Computed values

r²SCAN gives PtCo₂CuRuAl₅ (Cm) (under uniaxial strain of +3% in the [010] direction) a lattice constant a of 11.91 Å, a lattice constant b of 4.128 Å, a lattice constant c of 6.817 Å, a density of 7.244 g/cm³, a mean distance to the nearest neighbour of 2.441 Å and a shortest distance from Al to its first shell of neighbours of 2.335 Å. r²SCAN gives NpNi2Si2 (I4/mmm) (+2.25% biaxial strain in the (110) plane, other dimensions held) (remark: doubtful) an energy relative to the unstrained cell of 2.777 meV/atom and a mean in-plane stress, positive in tension of 5.858 GPa. HISS gives niobium ditelluride (P6̄m2) (-3% [11̄00] uniaxial strain, lateral dimensions fixed) a theoretical band gap of 0.00 eV. In the lab, unstrained NbTe2 (C2/m) shows a band gap of 0 eV (a metal, no gap). r²SCAN predicts that Y₂MnZrS₆ (R3) has a hole mass (harmonic mean over directions) of 1.108 m_e and a largest spin moment on one atom of 4.409 μB.